Simulation summary

We ran PBEsol on FePt$_{2}$Mn (Cmmm) and found that its net magnetic moment μ is 1.62 μB/atom. We ran SOGGA on a (001) surface slab of ZrMnGe (slab thickness of about 14 Å, indexed in the ordered cell, Zr atoms nearest the surface replaced with Ta) and found that its net magnetic moment μ is 0.08 μB/atom. We ran LDA on Ti$_{4}$Fe$_{2}$As$_{3}$ (Amm2) and found that its net magnetic moment μ is 0.26 μB/atom. When the (010) face of Mg$_{13}$Mn (C2/m) (8.7 Å slab) is calculated with r²SCAN (remark: not the ground state), the net magnetic moment μ is 0.28 μB/atom. We ran PBEsol on Cr$_{3}$GaC (Cmcm) (remark: doubtful) and found that its net magnetic moment μ is 0.11 μB/atom. We ran BEEF-vdW on RhCo2Al3 (P4/mmm) and found that its net magnetic moment μ is 0.05 μB/atom. We ran PBEsol on the (001) face of RhCo (P2/m) (18.9 Å slab) and found that its net magnetic moment μ is 1.04 μB/atom. We ran HSE06 on hexagonal iron germanide (P6/mmm) and found that its net magnetic moment μ is 1.20 μB/atom. In the lab, FeGe (B20, P213) shows a saturation moment per atom of 0.5 μB (bulk, field-saturated helimagnet).